Task: estimate the GGA-PBEsol result for tetragonal Zr2TiAu in P4/mmm.
Answer: elastic constant C13 119.8 GPa, elastic constant C33 151.5 GPa, elastic constant C44 76.87 GPa, polycrystalline Poisson's ratio ν (Hill average) 0.351, longitudinal wave velocity of the polycrystalline aggregate 4.439 km/s and aggregate shear-wave velocity VS 2.127 km/s

Q: What does HSE give for Ir2InAl in P4/mmm?
A: The elastic constant C13 is 175.8 GPa, the elastic constant C33 is 297.2 GPa, the elastic constant C44 is 104.5 GPa, the polycrystalline Poisson's ratio ν (Hill average) is 0.306, the longitudinal wave velocity of the polycrystalline aggregate is 4.935 km/s and the aggregate shear-wave velocity VS is 2.609 km/s.

Q: What does LDA give for tetragonal ordered In0.25Ga0.25Al0.5Sb in P-42m?
A: The elastic constant C13 is 40.41 GPa, the elastic constant C33 is 78.88 GPa, the elastic constant C44 is 36.74 GPa, the polycrystalline Poisson's ratio ν (Hill average) is 0.273, the empirical Vickers hardness estimate is 4.328 GPa and the longitudinal wave velocity of the polycrystalline aggregate is 4.268 km/s.

Q: What does GGA-PBEsol give for hexagonal CsNaSe in P-6m2?
A: The elastic constant C13 is 6.40 GPa, the elastic constant C33 is 26.24 GPa, the elastic constant C44 is 6.98 GPa, the polycrystalline Poisson's ratio ν (Hill average) is 0.284, the longitudinal wave velocity of the polycrystalline aggregate is 2.845 km/s and the aggregate shear-wave velocity VS is 1.563 km/s.